Computed values

formula & case & method & remark & work function of the surface without the monolayer [eV] \\
\hline
bare Al(111) & ordered monolayer of the alcohol C8H18O (R-OH → RO* + ½ H2, R = octyl), 4.84 molecules per nm², 1 per cell & optB88-vdW on rev-vdW-DF2 geometries & not checked against measurements; noisy by about 0.05 eV & 4.26 \\